DFT results

amorphous SiO$_2$ with 4.1 OH/nm², reaction O-H* + Ru(tmm)(CO)3 → O-Ru(CO)3(tmm·H)* (Ru(tmm)(CO)3 = tricarbonyl(trimethylenemethane)ruthenium) at a full inhibitor layer of trimethoxy(phenyl)silane (bound by SiPh(OMe)3 + H* → SiC8H11O2* + CH4O; 2.1 per nm²), 1.45 nm² supercell, gas pressure 10 Pa
functional: transition-state theory on r²SCAN+rVV10
remark: not checked against measurements; one patch of a glass that a learned potential made; the slab has a lower form; with estimated vibrations
Arrhenius parameter E$_a$ for the rate constant from the adsorbed state at 250 °C: 1.59 eV
log10(A / s⁻¹) for the reaction from the adsorbed state at 250 °C: 11.9
log10 of the rate constant from the adsorbed state in s⁻¹ at 250 °C: -3.4
log10 of the rate constant of the reverse reaction in s⁻¹ at 250 °C: 3.7
log₁₀ of the forward reaction rate per surface site (s⁻¹) at 250 °C, back reaction ignored: -11.3